Computed values

| Formula | Symmetry | Functional | Remark | ΔH<sub>mix</sub> relative to Rb<sub>3</sub>K<sub>2</sub>LiBi<sub>2</sub> (R-3m) and Cs<sub>3</sub>K<sub>2</sub>LiBi<sub>2</sub> (R-3m) [meV per atom] |
|---|---|---|---|---|
| ordered Cs<sub>0.5</sub>RbKLi<sub>0.5</sub>Bi | R-3m | AM05 | doubtful: it includes the strain energy of another functional's geometry | -2.577 |